Computed values

Y2MgGeO6 (space group R-3) was studied in DFT-r2SCAN (remark: without LO-TO splitting), where its maximum zone-center phonon frequency (no LO-TO splitting) equals 735 1/cm.
Hf3S5Se (space group Cm) was studied in r2SCAN+D3(BJ), where its mean bond length between the Hf site and its 6 nearest neighbours equals 2.562 Å.
Within mBJ, IrAgCs2Cl6 (space group P-3m1) is found to have a computed E_gap of 2.62 eV.
TiSnS2Te2 (space group P3m1) was studied in rVV10, where its volume equals 26.6 Å^3/atom.
AgKH2 (space group R3m) was studied in DFT (LDA), where its computed minimum direct energy gap equals 1.306 eV.
LiSrCuClF5 (space group P1) was studied in DFT-r2SCAN (remark: doubtful), where its hole effective mass m_h* harmonically averaged over directions equals 6.347 mₑ.
AuCsS2 (space group P4/mbm) was studied in BEEF-vdW, where its bulk modulus B_0 equals 21 GPa.
Within DFT-PBEsol, PbSnGe3Si3 (space group Pm) (ε_biax = -0.8% in the (001) plane) is found to have an energy difference ΔE with respect to the unstrained lattice of 1.361 meV per atom and an avg. in-plane stress (+ = tension) of -1.123 GPa.